Computed values

Formula; Space group; System; Functional; Remark; Result
Hg₃Li; P6₃/mmc, #194; r2SCAN-relaxed structure; HSE06 + Boltzmann transport with a constant relaxation time; the same calculation in r2SCAN missed its lab check on Hall coefficients for a constant mean free path; "ordinary weak-field Hall coefficient at 295 K (negative if electron-like) (field along a) -1.18 ×10⁻¹⁰ m³/C; ordinary weak-field Hall coefficient at 295 K (negative if electron-like) (field along c) -1.04 ×10⁻¹⁰ m³/C; ordinary weak-field Hall coefficient at 295 K (negative if electron-like) (averaged over directions) -1.13 ×10⁻¹⁰ m³/C"
gaseous methoxo(methyl)bis(methylcyclopentadienyl)zirconium (Zr(MeCp)2Me(OMe)); -; Zr atom (bonded to O and 11 C), gas phase, single molecule; RPBE ΔSCF on r2SCAN+rVV10 geometries; "its lab check passed, but lacked some of these elements; its calibration, in a metal, may not carry over; less sure for a transition metal in a compound"; core-level Zr 3d5/2 binding energy (from the vacuum level, calibrated to one measured line) 185.59 eV